First-principles data

[DFT (r2SCAN)] LaMg2PN4 in I-42m: ΔEf = -1.21 eV/atom
[hybrid DFT (HSE06)] Sr2Ca2Bi2O in I4/mmm: calculated direct band gap = 1.46 eV
[DFT (r2SCAN)] Nb2Ir6B in Fm-3m, (111) surface: work function φ = 5.21 eV
[r²SCAN+U] Sr16ScCr7Sb8O48 in I4/m: calculated density = 5.98 g/cc, energy above the lowest-energy combination of other phases = 2 meV/atom
[G0W0 from r²SCAN] BaSrTi2O6 in Fm-3m: calculated fundamental band gap from G₀W₀ = 3.42 eV; vs measured: Ba0.5Sr0.5TiO3 (alloy, Pm-3m): optical gap = 3.96 eV (film)
[DFT (r2SCAN)] β-PdCu, neutral vacant Pd site (Va_Pd): change in net magnetic moment per vacancy = 0.00 μB
[r²SCAN for the defects, against the other code's G0W0 band edges] Li2SrTa2O7 in Cmcm: p-type doping limit above the G0W0 VBM = 2.21 eV, n-type Fermi-level limit below the G₀W₀ conduction band edge = -0.59 eV
[DFT (r2SCAN)] Mo7Cr in R-3m, (01-15) surface: surface energy γ = 3.18 J/m^2
[DFT (r2SCAN)] Y5Ge4 in Cmce: ΔEf = -0.99 eV/atom
[QSGW with the vertex] ordered Ga0.875Al0.125As in F-43m: fundamental gap from vertex-corrected quasiparticle self-consistent GW = 1.85 eV
[the study of doping limits (r²SCAN+rVV10, against HSE06's band edges)] BaYAgSe3 in Cmcm: EC − EF at the n-type doping limit = 0.869 eV, p-type Fermi-level pinning energy above the valence-band maximum = -0.38 eV
[DFT (r2SCAN)] Sc5TiN6 in C2/m: particle elongation (Gibbs–Wulff construction) = 1, particle flatness (Wulff model) = 1, weighted surface energy of the Wulff shape = 1.38 J/m^2, ΔEf (5 nm particle) = -2.004 eV/atom, equilibrium morphology sphericity = 0.81
[G0W0 from r²SCAN (with r²SCAN's spin-orbit coupling added)] ordered Hg0.75Cd0.25S in I-42m: calculated spin-orbit-corrected G0W0 minimum direct gap = 0.57 eV, calculated offset of the smallest direct gap above the band gap in G0W0 with SOC = 0.00 eV
[DFT (r2SCAN)] LaCu5Sn in Pnma: mean atomic volume = 16.1 Å³ per atom
[HSEsol] 3C-SiC in F-43m: calculated direct band gap = 5.70 eV, calculated density = 3.27 g/cc, energy above the lowest-energy combination of other phases = -311 meV/atom; vs measured: smallest direct gap = 6.0 eV (3C, 298 K), density = 3.22 g/cm³ (β, face-centered cubic, X-ray density)
[DFT (r2SCAN)] Cu16Cd7GeSi8S32 in Cm, (110) facet: surface energy γ = 0.27 J/m^2